Simulation summary

Formula	Case	Functional	Result
gaseous GeH3Br⁺	doublet, cation of: bromogermane	ωB97X-D3(BJ)	Ge-H distance (center to ligand) 1.523 Å; Ge-Br distance 2.485 Å; smallest Br-Ge-H angle 94 degrees; largest Br-Ge-H angle 100 degrees; smallest H-Ge-H angle 117 degrees; largest H-Ge-H angle 119 degrees
the transition state in the aqueous cleavage of the Ge-H bond of Ge(GeH3)2(SiH3)-H (a cluster model of SiGe) by HF2⁻	3 further explicit waters, etchant at 1 mol/L, direct path with no adduct; at this point: Ge-F forms, Ge-H breaks and H transfer	B3LYP-D4/C-PCM	Ge-H distance (bond to the leaving group) 1.938 Å; magnitude of the imaginary frequency 342 cm-1; Ge-F distance (forming bond) 2.015 Å; angle between the forming bond and the bond to the leaving group 176 degrees
gaseous GeH(OH)2⁻	singlet, anion of: hydridodihydroxogermanium	ωB97X-D3(BJ)	Ge-H distance (center to ligand) 1.630 Å; shortest Ge-O distance (center to ligand) 1.884 Å; longest Ge-O distance (center to ligand) 1.898 Å; smallest H-Ge-O angle 92 degrees; largest H-Ge-O angle 96 degrees; O-Ge-O angle 98 degrees
gaseous GeH(OMe)2	name: hydridodimethoxogermanium	ωB97X-D3(BJ)	Ge-H distance (center to ligand) 1.562 Å; shortest Ge-O distance (center to ligand) 1.771 Å; longest Ge-O distance (center to ligand) 1.786 Å; smallest H-Ge-O angle 105 degrees; largest H-Ge-O angle 109 degrees; O-Ge-O angle 104 degrees
intermediate in the aqueous cleavage of the Ge-H bond of GeH(GeH3)2-H (a cluster model of germanium) by OH⁻	3 further explicit waters, etchant at 1 mol/L, direct path with no adduct; at this point: with the bond broken and a new group on the center	B3LYP-D4/C-PCM	Ge-H distance (bond to the leaving group) 3.578 Å; Ge-O distance (new bond) 1.831 Å; angle between the new bond and the bond to the leaving group 40 degrees
gaseous GeH2(CO)⁺	doublet, cation of: carbonyldihydridogermanium	ωB97X-D3(BJ)	Ge-H distance (center to ligand) 1.527 Å; Ge-C distance 2.088 Å; C-Ge-H angle 99 degrees; H-Ge-H angle 122 degrees
transition state in the aqueous oxidation of the Ge-H bond of GeH(GeH3)2-H (a cluster model of germanium) by peracetic acid	3 further explicit waters, etchant at 1 mol/L, one-step oxidation; at this point: Ge-O forms, H-O forms, Ge-H breaks, O-O breaks and 2 H transfers	B3LYP-D4/C-PCM	Ge-H distance (bond to the leaving group) 1.633 Å; magnitude of the imaginary frequency 788 cm-1; Ge-O distance (forming bond) 3.006 Å; angle between the forming bond and the bond to the leaving group 9 degrees
gaseous GeH2(PMe3)⁺	doublet, cation of: dihydrido(trimethylphosphine)germanium	ωB97X-D3(BJ)	Ge-H distance (center to ligand) 1.533 Å; Ge-P distance 2.316 Å; H-Ge-H angle 116 degrees; H-Ge-P angle 107 degrees
second transition state in the aqueous cleavage of the Ge-H bond of GeH(SiH3)(OH)-H (a cluster model of SiGe) by HF2⁻	3 further explicit waters, etchant at 1 mol/L, associative path; at this point: Ge-H breaks and H transfer	B3LYP-D4/C-PCM	Ge-H distance (bond to the leaving group) 1.949 Å; magnitude of the imaginary frequency 534 cm-1
gaseous GeH2(PMe3)	name: dihydrido(trimethylphosphine)germanium	ωB97X-D3(BJ)	Ge-H distance (center to ligand) 1.595 Å; Ge-P distance 2.353 Å; H-Ge-H angle 93 degrees; H-Ge-P angle 85 degrees
gaseous GeH2Cl	name: chlorogermyl radical	ωB97X-D3(BJ)	Ge-H distance (center to ligand) 1.541 Å; Ge-Cl distance 2.152 Å; Cl-Ge-H angle 107 degrees; H-Ge-H angle 112 degrees
the transition state in the aqueous cleavage of the Ge-H bond of GeH(GeH3)2-H (a cluster model of germanium) by HF	2 further explicit waters, etchant at 1 mol/L, direct path with no adduct; at this point: Ge-F forms, Ge-H breaks and H transfer	B3LYP-D4/C-PCM	Ge-H distance (bond to the leaving group) 1.785 Å; magnitude of the imaginary frequency 818 cm-1; Ge-F distance (forming bond) 2.041 Å; angle between the forming bond and the bond to the leaving group 177 degrees
gaseous GeH2(NH3)	-	PBE0-D3(BJ)	Ge-H distance (centre to ligand) 1.594 Å; Ge-N distance (centre to ligand) 2.175 Å; intrinsic atomic orbital charge on the central Ge -0.02 e; Bader charge on the central Ge 0.74 e
the second transition state in the aqueous cleavage of the Ge-H bond of GeH(SiH3)F-H (a cluster model of SiGe) by water	3 further explicit waters, in pure water, associative path; at this point: Ge-H breaks and 4 H transfers	B3LYP-D4/C-PCM	Ge-H distance (bond to the leaving group) 1.823 Å; magnitude of the imaginary frequency 971 cm-1
second intermediate in the aqueous cleavage of the Ge-H bond of Ge(GeH3)F2-H (a cluster model of germanium) by HF2⁻	3 further explicit waters, etchant at 1 mol/L, associative path; at this point: adduct	B3LYP-D4/C-PCM	Ge-H distance (bond to the leaving group) 1.539 Å
first transition state in the aqueous oxidation of the Ge-H bond of Ge(SiH3)2F-H (a cluster model of SiGe) by H2O2	3 further explicit waters, etchant at 1 mol/L, multistep oxidation; at this point: Ge-O forms and 2 H transfers	B3LYP-D4/C-PCM	Ge-H distance (bond to the leaving group) 1.543 Å; magnitude of the imaginary frequency 354 cm-1; Ge-O distance (forming bond) 2.132 Å; angle between the forming bond and the bond to the leaving group 87 degrees